Q: What does PBEsol on HSE06 geometries give for Ti on Zr's site next to a vacancy of O in monoclinic ZrO2 [P21/c] (charge 0, spin 1, on the O site with 3 Zr at a mean 2.09 Å, about C1 symmetry, nucleus: Zr with 6 O at 2.04 to 2.16 Å, 4.14 Å from the atom with the most spin) (remark: not checked against measurements)?
A: The quadrupolar coupling constant of ⁹¹Zr is -65.5 MHz.